With r2SCAN+rVV10, we obtain for the etch step *Mg + *OH + HCl(g) → *Mg-Cl + H2O(g) (HCl turning OH into H2O; once the site has reacted with 1 HCl) on clean MgO(100) surface (1.41 nm² cell) a Mg-Cl distance at the transition state (a bond that the reaction forms) of 2.51 Å, a O-H distance at the transition state (a bond that the reaction forms) of 1.20 Å, a Cl-H distance at the transition state (a bond that the reaction breaks) of 1.58 Å, a O-Mg distance at the transition state (a bond that the reaction breaks, shortest of 5) of 2.29 Å, a O-Mg distance at the transition state (a bond that the reaction breaks, longest of 5) of 2.87 Å and a lower bound on the transition state's imaginary frequency of 280 cm-1.